At the DFT-LDA level, a 2D sheet of Ga1 Se1 Te1 Tl1 (R3m) (N = 3 layers) (remark: doubtful) shows an EA of 3.91 eV.
According to PBE+D3(BJ), a 2D sheet of ordered MoS0.5Se1.5 (P2/m) (1 layer thick) (remark: doubtful) has an EA of 4.00 eV.
According to DFT-LDA, a 2D sheet of Bi1 Sb2 Sc1 Te6 (Cm) (1 layer thick) (remark: doubtful) has an EA of 4.82 eV.
According to GGA-PBE, the (11-20) surface plane of ordered Sn0.5Si1.5GeC (P3m1) (3.6 Å thin film) has an EA of 3.92 eV.
According to GGA-PBEsol, a (010) thin film of disilicon dinitride oxide (thickness ~8 Å, As replacing the outermost N atoms) has an EA of 4.10 eV.
At the GGA-PBEsol level, the (010) surface plane of thallium metavanadate (Pbcm) (5.5 Å thin film) shows an EA of 4.01 eV.
At the GGA-PBE level, a 2D sheet of tungsten diselenide shows an EA of 3.47 eV.
At the revPBE level, the (100) surface plane of magnesium metagermanate (C2/m) (6.2 Å thin film) shows an EA of 3.89 eV.
At the HSE06+D3(BJ) level, the (11-20) surface plane of Ag1 Au1 Bi2 Sr2 (P-6m2) (4.9 Å thin film) shows an EA of 3.02 eV.
At the GGA-PBEsol level, the (100) surface plane of silver(I) selenide (Cmcm) (4.6 Å thin film) shows an EA of 3.74 eV.
According to PBE+D3(BJ), a 2D sheet of Ba1 Br1 I1 (remark: doubtful) has an EA of 2.40 eV.
According to revPBE+D3(BJ), a 2D sheet of delta-gallium(II) selenide (N = 2 layers) has an EA of 3.69 eV. Experimentally, GaSe (phase not stated) has an electron affinity of 3.35 eV.
According to GGA-PBE, the (100) surface of Ga2Al3AsSb4 (Imm2) (6.5 Å film) has an EA of 4.73 eV.
According to GGA-PBE, the (101) surface plane of rutile (titania) (12.5 Å thin film) has an EA of 4.64 eV. As measured, TiO2 (rutile, P42/mnm) has an electron affinity of 4 eV (single crystal, vacuum-reduced n-type, derived using Au work function 4.9 eV, Au Schottky barrier height).
At the r²SCAN level, a 2D sheet of ordered Al0.5Ga0.5Te0.5Se0.5 (remark: doubtful) shows an EA of 3.61 eV.
At the DFT-LDA level, the (001) surface of GeSiO4 (P21) (21.4 Å film) shows an EA of 5.94 eV.